ordered CrW$_{0.5}$Mo$_{0.5}$N$_{2}$ in P3m1, P3m1 order with 14% unlike pairs
functional: PBE
density of states N(E) averaged over approximately E$_{F}$ ± 0.4 eV: 0.602 states/eV per atom
energy difference ΔE with respect to the P3m1 arrangement having 9% dissimilar-atom pairs: 3.875 meV/atom

Cu$_{3}$CoNi$_{2}$P$_{3}$ in Amm2, -1% biaxial strain in the (010) plane
functional: PBE
largest P–ligand distance in the first coordination shell: 2.519 Å

Ta in Im-3m, +1% biaxial strain in the (001) plane
functional: PBE
density of states N(E) averaged over approximately E$_{F}$ ± 0.2 eV: 1.367 states/eV per atom
mean Fermi speed: 5.799 10⁵ m/s
strain energy per atom: 2.496 meV/atom
mean in-plane normal stress in the tension-positive convention: 2.325 GPa

ordered Ga$_{0.25}$Al$_{0.75}$P$_{0.75}$As$_{0.25}$ in R3m, +3% uniaxial strain along [0001], other dimensions held
functional: MACE-MPA-0+D3(BJ) (machine-learned potential)
strain energy per atom: 9.686 meV/atom
uniaxial stress (tension positive): 4.891 GPa